- orthorhombic ordered Ge0.5Si0.5O2 in No. 20, +1% (010) biaxial strain: DFT-PBEsol longest center-to-vertex distance in the O coordination polyhedron 1.743 Å, ε_zz (z normal to the (010) plane) -0.258 %
- Li2O in Pnma, -1.5% uniaxial strain along [001]: hybrid DFT (HSE06) longest center-to-vertex distance in the O coordination polyhedron 2.087 Å, average transverse strain 0.246 %
- monoclinic ZrTi2GeO8 in No. 8, under 5 GPa pressure: DFT (r2SCAN) longest center-to-vertex distance in the O coordination polyhedron 2.431 Å, volume change -2.448 %
- Cs4PtO4 in C2/m, +3% biaxial strain in the (001) plane: DFT (r2SCAN) longest center-to-vertex distance in the O coordination polyhedron 1.952 Å, ε_zz (z normal to the (001) plane) -1.871 %
- orthorhombic SO2Cl2 in No. 43: HSE06+D3 longest center-to-vertex distance in the O coordination polyhedron 1.408 Å
- triclinic CoIrSb2O8 in No. 2: DFT (r2SCAN) longest center-to-vertex distance in the O coordination polyhedron 2.103 Å
- triclinic CuV2O6 in No. 2, uniaxially strained by -1% along [001]: hybrid DFT (HSE06) longest center-to-vertex distance in the O coordination polyhedron 1.967 Å
- orthorhombic CaSc2O4 in No. 62, under 10 GPa pressure: DFT (r2SCAN) longest center-to-vertex distance in the O coordination polyhedron 2.383 Å, volume change -5.649 %
- orthorhombic Zr4P3O in No. 65: DFT (r2SCAN) longest center-to-vertex distance in the O coordination polyhedron 2.511 Å
- monoclinic Ca2WSeO8 in No. 13, uniaxially strained by +0.75% along [100]: hybrid DFT (HSE06) longest center-to-vertex distance in the O coordination polyhedron 1.785 Å, average transverse strain -0.234 %
- GdFeO3-type LaTiO3, uniaxially strained by +0.8% along [001]: DFT (r2SCAN) longest center-to-vertex distance in the O coordination polyhedron 2.022 Å, average transverse strain -0.315 %
- OF2 in Pnma, at 2 GPa: r2SCAN+D3(BJ) (remark: doubtful) longest center-to-vertex distance in the O coordination polyhedron 1.417 Å
- MnGa2SbO8 in Cmmm, at 10 GPa: DFT (r2SCAN) longest center-to-vertex distance in the O coordination polyhedron 1.987 Å, volume change -4.213 %
- orthorhombic GaVO4 in No. 63: hybrid DFT (HSE06) longest center-to-vertex distance in the O coordination polyhedron 2.007 Å
- orthorhombic HfSnO4 in No. 31, uniaxially strained by +2% along [001]: DFT (r2SCAN) longest center-to-vertex distance in the O coordination polyhedron 2.093 Å, average transverse strain -0.742 %
- monoclinic ZnTa2O6 in No. 5, -1.2% (001) biaxial strain: DFT (r2SCAN) longest center-to-vertex distance in the O coordination polyhedron 2.171 Å, ε_zz (z normal to the (001) plane) 1.138 %
- PbTiAs2O8 in C2/m, +1.5% biaxial strain in the (010) plane: hybrid DFT (HSE06) longest center-to-vertex distance in the O coordination polyhedron 1.884 Å, ε_zz (z normal to the (010) plane) -0.749 %
- monoclinic TiV2NbO8 in No. 10, under 5 GPa pressure: DFT (r2SCAN) longest center-to-vertex distance in the O coordination polyhedron 2.046 Å, volume change -2.041 %
- orthorhombic WTeO6 in No. 65: DFT (r2SCAN) longest center-to-vertex distance in the O coordination polyhedron 1.924 Å
- TiO2-B, uniaxially strained by -1% along [100]: DFT (r2SCAN) longest center-to-vertex distance in the O coordination polyhedron 2.130 Å, average transverse strain 0.318 %
- Sr2Fe2O5 in Pbcm, -0.8% uniaxial strain along [010]: DFT (r2SCAN) longest center-to-vertex distance in the O coordination polyhedron 1.949 Å, average transverse strain 0.251 %
- orthorhombic ordered Hf0.25Ti0.75O2 in No. 71, uniaxially strained by -0.8% along [100]: hybrid DFT (HSE06) longest center-to-vertex distance in the O coordination polyhedron 2.065 Å, average transverse strain 0.268 %
- wadsleyite (Mg2SiO4): DFT (r2SCAN) longest center-to-vertex distance in the O coordination polyhedron 2.027 Å
- monoclinic CuNbO3 in No. 12, uniaxially strained by +1.5% along [100]: hybrid DFT (HSE06) longest center-to-vertex distance in the O coordination polyhedron 2.051 Å, average transverse strain -0.318 %
- orthorhombic SrCuO2, uniaxially strained by +1% along [010]: DFT (r2SCAN) longest center-to-vertex distance in the O coordination polyhedron 1.960 Å, average transverse strain -0.373 %
- Sr2FeCuO4 in C2/m, at 1.5 GPa: hybrid DFT (HSE06) longest center-to-vertex distance in the O coordination polyhedron 1.868 Å, volume change -2.505 %
- monoclinic In2O3 in No. 12, under 15 GPa pressure: DFT (r2SCAN) longest center-to-vertex distance in the O coordination polyhedron 2.325 Å, volume change -6.958 %
- triclinic C18H10F3NO6S4 in No. 2, under 2 GPa pressure: rVV10 longest center-to-vertex distance in the O coordination polyhedron 1.465 Å, volume change -9.561 %
- monoclinic RbCo3O6 in No. 12, -1% (010) biaxial strain: DFT-PBEsol longest center-to-vertex distance in the O coordination polyhedron 1.869 Å, ε_zz (z normal to the (010) plane) 0.434 %
- monoclinic ZrMoWO8 in No. 8, uniaxially strained by -0.75% along [010]: DFT-PBEsol longest center-to-vertex distance in the O coordination polyhedron 1.817 Å, average transverse strain 0.505 %
- monoclinic Te2SeSO8 in No. 8, uniaxially strained by -0.8% along [100]: hybrid DFT (HSE06) longest center-to-vertex distance in the O coordination polyhedron 2.041 Å, average transverse strain 0.069 %
- ScVO3 in Pnma, -0.5% uniaxial strain along [010]: hybrid DFT (HSE06) longest center-to-vertex distance in the O coordination polyhedron 2.404 Å